DFT results

CaCoO12P3Zr [R3c] by r2SCAN+U => largest atomic moment 3.08 μB, magnetisation 0.00 T, lead of parallel spins over the best other order -26 meV per magnetic atom